DFT results

optB86b-vdW on r2SCAN geometries run on TaN (P-6m2), Hf migration by the vacancy mechanism, on Ta's site, paired with a vacancy of Ta (remark: not checked against measurements) finished: vacancy–solute binding energy, positive for attraction = 0.27 eV
rev-vdW-DF2 run on surface reaction cyclo[C(CH3)(O)CHCCCH](a) → CH3C(O)CHCCCH(a) on the Rh(100) facet (remark: not checked against measurements) finished: ΔE_rxn (species adsorbed separately) = -0.67 eV
r2SCAN+rVV10 run on initially bare rutile TiO2(110), after replacing 0.9 O per nm² by S, A = 1.15 nm² per surface cell (remark: sensitive to the slab's thickness) finished: highest occupied state of the slab's upper half relative to the vacuum level = -6.96 eV, lowest empty level of the top half of the slab, measured from vacuum = -5.44 eV
r2SCAN run on an extra Y atom in amorphous W2C, relaxed from the largest voids, mean over sites (remark: not checked against measurements; a learned potential made the glass) finished: solution energy relative to bulk Y = 0.26 eV
r2SCAN+rVV10 run on adsorbate-free Pt(111), reaction Me* → CH2* + H* (ligand's decomposition on a metal; following CH4 → Me* + H), lateral cell area of 1.07 nm² (remark: its electronic state is in doubt) finished: net charge of the reacting Pt atom from Bader analysis of the transition state = 0.07 e, net charge of the reacting C atom from Bader analysis of the transition state = -0.18 e, net charge of the reacting H atom from Bader analysis of the transition state = 0.07 e
PBEsol on HSE06 geometries run on zincblende indium phosphide, vacancy–C complex (V_P–C_P), charge +1, spin 1/2, about Cs symmetry, nucleus: In with 3 P at 2.52 Å, 4.43 Å from the atom with the most spin, mean of 2 alike (remark: this charge is never the stable one; the isotropic part lacks core polarization) finished: isotropic hyperfine coupling constant a_iso for ¹¹⁵In = 85.3 MHz, ¹¹⁵In dipolar hyperfine coupling T (A∥ = A_iso + 2T) = 39.3 MHz
RPBE//r2SCAN+rVV10 run on H-terminated GaP(001)-(2×2), neutral Te atom on P's site, 1.18 nm² periodic cell with one H atom on every dimer (remark: r2SCAN+rVV10 missed its lab check; the dopant has lost some of that site's bonds) finished: segregation energy from the ninth atomic layer to the top atomic layer (a threefold site next to one anion) (negative if favourable) = -1.69 eV
r2SCAN molecular dynamics run on restructured bare β-Si3N4(0001) surface, one impact of a neutral 50 eV Ar atom, incidence: normal, impact parameters: 0.67 Å (N, 0.5 Å deep) and 1.64 Å (Si, 0.9 Å deep), slab temperature: 0 K, depth origin: topmost host atom, positive downward (remark: one trajectory, not a mean) finished: ΔE_pot(t = 31.3 fs) = 18.22 eV, ΔE_pot(t = 58.4 fs) = 31.16 eV, ΔE_pot(t = 127.4 fs) = 22.27 eV, ΔE_pot(t = 168.5 fs) = 20.41 eV, ΔE_pot(t = 207.4 fs) = 17.79 eV, ΔE_pot(t = 248 fs) = 15.76 eV
PBEsol ΔSCF on r2SCAN+rVV10 geometries run on fluorine-terminated m-HfO2(001) with a bridging F density of 7.6 nm⁻², O atom (bonded to Ru; one of 3 alike) of intact adsorbed RuO4, 0.95 nm⁻² coverage (remark: not checked against measurements; one of several forms of this termination; the surface is metastable, as it has a lower form; less sure, as electrons probably drifted into a level that the hole pulls down) finished: EB(O 1s) − EB(O 1s, O bonded to Ru in RuO4 gas) = -1.26 eV
r2SCAN+rVV10 run on OH-terminated α-cristobalite SiO2(101), 4.9 single SiOH/nm², reaction O-SiH2Me* + O3 → O-SiHMe(OOOH)* (oxidant's insertion; following O-H* + SiH3Me → O-SiH2Me* + H2; the grafted Si is bonded to one O of the surface), lateral cell area of 1.63 nm² finished: net charge of the reacting Si atom from Bader analysis of the transition state = 2.89 e, net charge of the reacting H atom from Bader analysis of the transition state = -0.34 e
B3LYP-D4/C-PCM run on first transition state in the aqueous cleavage of the Si-O bond of Si(OH)3-OB(OH)3⁻ (a cluster model of borosilicate glass) by water (helped by NH3), 3 further explicit waters, etchant at 1 mol/L, associative path; at this point: Si-O forms and H transfer finished: internuclear distance of the scissile Si–O bond to the leaving group = 1.715 Å, imaginary-mode frequency νi (magnitude) = 790 cm^-1, Si···O distance for the bond being formed = 1.950 Å, bond angle between the attacking and departing groups = 179 deg
r2SCAN+rVV10//rev-vdW-DF2 run on dissociation of adsorbed RuOF4 into adsorbed RuOF3 and F on Zn-precovered Ru(0001) (15.7 Zn atoms per nm²), lateral cell area: 1.02 nm² (remark: the same calculation in rev-vdW-DF2 missed its lab check on clean surfaces' barriers; the barrier may be far too high, as the path may not begin at the reactant's lowest pose; it binds differently on the clean surface) finished: transition-state destabilization relative to the clean surface, both energies referenced to the gas (positive = less stable) = 1.61 eV
HSE06 run on monoclinic zirconia (P2_1/c), Ti–Sr complex (Ti_Zr–Sr_Zr), ground-state configuration in each charge state (remark: the pair may not be bound; the supercell may bias an open shell's anisotropy; not checked against measurements) finished: change in defect formation energy at -1.5% volumetric strain under hydrostatic deformation, charge state -3, Fermi level at the VBM = 269 meV, change in defect formation energy at +1.5% volumetric strain under hydrostatic deformation, charge state -3, Fermi level at the VBM = -238 meV, change in defect formation energy at -2% biaxial strain in the (001) plane for charge state -3, with the Fermi level at the VBM = 668 meV, change in defect formation energy at +2% biaxial strain in the (001) plane for charge state -3, with the Fermi level at the VBM = -545 meV, ΔE^f (q = -3, EF = Ev, σ ∥ [100], ε = -1%) = 180 meV, ΔE^f (q = -3, EF = Ev, σ ∥ [100], ε = +1%) = -185 meV
r2SCAN+rVV10 run on substrate-free Hf0.5Zr0.5O2 film with a thickness of 6 cation layers, cut parallel to the (001) plane of the polar Pca21 crystal, polar axis c, Hf and Zr in alternate planes, 1×2 cell, with 2 × (OH⁻ added on the positive face and H⁺ added on the negative face), doped with 1 Ta for Hf and 1 N for O per 53 Å² cell, dopants in the outermost cation layer at the polarization's positive face (remark: this method missed its lab check; includes a lasting rearrangement of the host) finished: segregation energy from the film center, negative if favorable = -1.429 eV per Ta
rev-vdW-DF2//r2SCAN+rVV10 run on Ge(111):H, one H on each top Ge atom, after substituting F for 7.2 H per nm², removal of one surface atom as GeF2(g), A = 1.25 nm² per surface cell (remark: not checked against measurements; an upper bound) finished: ΔE_removal at the most favorable site found, with any ligands drawn from the surface = 1.76 eV
optB86b-vdW on r2SCAN geometries run on rhodium aluminide (Pm-3m), Cd substituting for Al (Cd_Al) (remark: not checked against measurements) finished: solution energy of Cd relative to bulk Cd and bulk Al = 1.95 eV
r2SCAN+rVV10 run on 1T-PtS2 monolayer, free-standing, with one top-side S point vacancy and one Cd atom, adsorbed from above (remark: this method missed its lab check) finished: height above the mid-plane of the sheet = 1.70 Å
PBE0-D3(BJ)//ωB97X-D3(BJ) run on gas-phase dissociative ionization e⁻ + W(O)Et4 → W(O)Et3 + C2H5⁺ + 2 e⁻ (remark: not checked against measurements) finished: 0 K thermochemical threshold energy = 9.89 eV
ωB97M-V//ωB97X-D3(BJ) run on product complex of the gas-phase protolysis Hf(N(CH3)2)3Cp + HI → Hf(N(CH3)2)2CpI + HN(CH3)2, singlet state (remark: not checked against measurements) finished: H_rel (298 K, separated reactants as zero) = -146.0 kJ mol⁻¹
PBEsol on r2SCAN geometries run on Al3Ni2 (P-3m1), vacancy-mediated migration of Cu, substitutional on the Ni site, paired with V_Ni (remark: not checked against measurements) finished: vacancy–solute binding energy, positive for attraction = 0.05 eV
r2SCAN run on amorphous 1:1:2 indium-gallium-zinc oxide, 13 O atoms (those within 4 Å of the defect) at an O vacancy (charge 0; the missing O was bonded to 1 In, 1 Ga and 2 Zn; nearest metals Zn at 1.8 Å, In at 1.9 Å, Zn at 1.9 Å, Ga at 2.5 Å and Zn at 3.4 Å) (remark: not checked against measurements; a learned potential made the glass) finished: average defect-induced change in the initial-state O 1s binding energy of the same atoms = 0.01 eV
r2SCAN run on diamond cubic silicon (Fd-3m), Se–S complex (Se_Si–S_Si), charge +2, C3v symmetry, atom: the defect's S, with 3 Si as neighbours finished: maximum eigenvalue of the atom's 3×3 on-site Hessian block (all other atoms frozen) = 10.9 eV/Å², self-force constant along the middle principal axis with the rest of the lattice frozen = 10.7 eV/Å², on-site force constant along the softest direction (all other atoms fixed) = 4.33 eV/Å²
PBEsol run on C diffusion along the coherent interface of Ir(111) with Ru(0001), surface cell ratio 1:1, misorientation 0°, Ru strain ε1 = 0.5%, ε2 = 0.5% (remark: the same calculation in r2SCAN missed its lab check; an idealized interface) finished: segregation energy from the energetically most favorable site in bulk iridium (negative if exothermic) = -0.47 eV
HSE06-D3(BJ)//r2SCAN+rVV10 run on OH-covered bixbyite Y2O3(111), bridging OH site density 3.1 per nm², reaction O-H* + YCp3 → O-Y(C5H5)2* + CpH (first ligand exchange), lateral cell area of 1.94 nm² (remark: not checked against measurements) finished: E_ads before reaction (negative = bound) = -1.85 eV, reaction energy from separated reactants to separated products = -0.97 eV, energy of the separated products relative to the separated reactants, at the best site found = -1.11 eV, pre-desorption reaction energy, from separated reactants to adsorbed products = -1.52 eV, desorption energy of the gaseous product = 0.55 eV